In experiments on undoped LaPO4 (P21/c), the band gap is 8.7 eV. According to LDA, a neutral interstitial copper atom (Cu_i) in rhabdophane-type lanthanum(III) phosphate (36-atom cell) (remark: doubtful) has a calculated largest energy gap near the Fermi level of 1.533 eV.
In the lab, InPO4 (orthorhombic, Cmcm) shows a band gap of 4.5 eV. According to r²SCAN+D3(BJ)-ATM, indium orthophosphate (I4_1/amd) has a calculated largest energy gap near the Fermi level of 3.973 eV and a calculated gap between the highest occupied and lowest unoccupied levels of 3.973 eV.